When KAlTe2 in C2/c is calculated with SCAN+rVV10, the ΔE_f is -0.87 eV/atom.